Formula; Symmetry; Case; measured; Method; Remark; Result
HfNi2Si2(100); No. 139; film thickness 5.6 Å; -; GGA-PBEsol; -; specific surface energy 2.51 J m-2
zinc-blende SiGe; F-43m; neutral Ge vacancy, 32-atom cell; -; TPSS; doubtful: the moment doesn't fit the electron count, so bands are partly filled on this k-mesh; "cell spin magnetic moment 0.667 Bohr magnetons; max. atomic spin moment ms 0.042 Bohr magnetons"
C2NbTi; No. 123; -; -; r²SCAN; -; "Hill-averaged shear modulus GH 218.3 GPa; Hill-averaged Young's modulus 523.4 GPa; Poisson's ratio (Hill) 0.199; aggregate compressional wave velocity VP 9.545 km s⁻¹; transverse sound velocity vt of the polycrystalline aggregate 5.853 km s⁻¹; ΘD (elastic) 872.0 K"
niobium metal; -; slab cut parallel to the (001) plane, t ≈ 12 Å, outermost Nb atoms replaced with Fe; -; GGA-PBEsol; -; "near-Fermi-level density of states (DOS, window half-width ≈ 0.2 eV) 1.452 states/eV per atom; spin polarisation in the vicinity of the Fermi level -19.44 %; max. atomic spin moment ms 2.237 Bohr magnetons"
PtS2Se2Sn; No. 10; 2D slab, 1 monolayer; -; PBE+D3(BJ); -; cleaving energy 0.43 J m-2
potassium tetrafluorogallate; No. 119; In on the Ga site (In(Ga)), 1/5 substitution; -; r²SCAN; -; "length of lattice vector a 7.494 Å; lattice constant c 3.397 Å; avg. dopant–NN distance (4 neighbors) 2.001 Å; change in cell volume per atom 1.953 %"
Sn2CSi; P3m1; (11-20) surface, 7.8 Å film; -; GGA-PBE; -; specific surface energy 0.53 J m-2
ordered Zr0.5Ti0.5N; No. 166; neutral N monovacancy (V(N)) (next to 3 Ti and 3 Zr), 32 atoms per supercell; -; GGA-PBEsol; -; near-Fermi-level density of states (DOS, window half-width ≈ 0.4 eV) 0.369 states/eV per atom
GeO4Ti(001); No. 113; film thickness 11.8 Å; -; GGA-PBEsol; -; electron affinity (EA) 4.35 eV
carbon; No. 166; 2D slab, 3-layer slab; C (graphene): work function = 4.5 eV (monolayer, pristine, undoped); r²SCAN; -; work function 4.35 eV
AgKO2(010); No. 14; film thickness 3.7 Å; -; HSE06@PBE; -; ionization potential (IP) 5.27 eV
FeCo2Zn; P4/mmm; (110) surface, 8.1 Å film; -; PET-OMat-S (machine-learned potential); -; specific surface energy 2.01 J m-2
InGaN2; R3m; neutral N vacancy (next to 3 Ga and 1 In), 28-atom cell, from the pure elements; -; PBE+D3(BJ); doubtful: it includes the strain energy of another functional's geometry; formation energy 2.55 eV
orthorhombic nickel germanide(100); -; film thickness 10.7 Å; -; GGA-PBE; -; work function 4.43 eV
monoclinic zinc tungstate; -; N on the O site (N(O)) (3-fold site), with 12.5% nitrogen; -; B3LYP; doubtful; calculated width of the largest electronic gap close to EF 2.326 eV
RuCo3Al4; P4/mmm; neutral Co-on-Al antisite (14-fold site), 32-atom cell, from the pure elements; -; GGA-PBEsol; -; formation energy 1.98 eV